First-principles data

Rb2P2S6 in Immm by r²SCAN+rVV10 => enthalpy of formation -0.8 eV per atom
MgNi4O8 in R-3m by r²SCAN+U => modulus of elasticity in shear 74 GPa, modulus of elasticity 183 GPa
Zr2CdZn2 in I4/mmm by r²SCAN => mass density 7.59 g/cc, E_hull (compound itself excluded from the hull) 95 meV per atom, cohesive energy (E_coh) 3.28 eV per atom, N(EF) 0.64 per eV per atom
Kurrol's salt (NaPO3) in P21/c by diffusion Monte Carlo on cohesion (with LDA's fixed nodes, against r²SCAN) => diffusion Monte Carlo correction to the cohesive energy 0.00 eV per atom
Al2VTe4 in P-3m1 by r²SCAN+rVV10 => mass density 4.88 g/cc, E_hull (compound itself excluded from the hull) 1 meV per atom, cohesive energy (E_coh) 3.76 eV per atom
CrWTe4 in P-6m2 by r²SCAN+rVV10 => mass density 7.81 g/cc, E_hull (compound itself excluded from the hull) 102 meV per atom, cohesive energy (E_coh) 3.84 eV per atom, N(EF) 0.16 per eV per atom
Ag2PdO2 in Immm by an estimate of the branch point (r²SCAN+rVV10) (remark: by a rule for s and p bands) => branch-point energy EBP above the valence-band edge 0.33 eV
cubic magnesium hexafluorozirconate by r²SCAN => B0 81 GPa
Y3FeAl3Si2 in P-62m by GGA-PBEsol => B0 100 GPa
SrAl2SiO3N2 in P212121 by r²SCAN => optical permittivity ε_opt 3.28, lowest zone-center optical phonon frequency 78 1/cm, highest Γ-point phonon frequency including LO–TO splitting 1035 1/cm
Sr4PbO6 in R-3c by r²SCAN => net magnetization 0.0 Bohr magnetons per atom
Ti3CAs in Cmcm by a learned potential, Reuss's bound at 300 K, on a structure that the potential relaxed and DFT didn't => MLFF Reuss bound on the bulk modulus at room temperature 162.9 GPa
B20 chromium monosilicide by r²SCAN => B0 159 GPa
Cu4SnP10 in R3m by r²SCAN => mass density 4.18 g/cc, E_hull (compound itself excluded from the hull) -24 meV per atom, cohesive energy (E_coh) 3.69 eV per atom
ZrIr in Cmcm by r²SCAN => enthalpy of formation -1.0 eV per atom
beta-manganese sulfide in F-43m by r²SCAN => enthalpy of formation -1.1 eV per atom; vs experiment: formation enthalpy -47.6 kcal/mol, or -1.03 eV/atom (β, sphalerite, 298 K)
Zr5Co19P12 in P-62m by r²SCAN => net magnetization 0.3 Bohr magnetons per atom
L10 CrPt in P4/mmm by r²SCAN => net magnetization 0.0 Bohr magnetons per atom
(11-22) CaPt2B surface in P6222 by r²SCAN => work function Φ 3.8 eV
Tm2Ni2Cd3 in Cmmm by GGA-PBEsol => f-electron excitation energy to the unoccupied bands in the Hubbard-I approximation 4.5 eV
alacranite (As8S9), (10-1) slab by r²SCAN+rVV10 => surface formation energy 0.2 J m⁻²
CsNa3P4O12·4H2O in Imm2 by r²SCAN+rVV10 => enthalpy of formation -1.9 eV per atom
(103) Co4Pt3 surface in I4/mmm by r²SCAN => surface formation energy 2.0 J m⁻²
WC-type ZrSe in P-6m2 by r²SCAN+rVV10 => volume per atom 20 Å³ per atom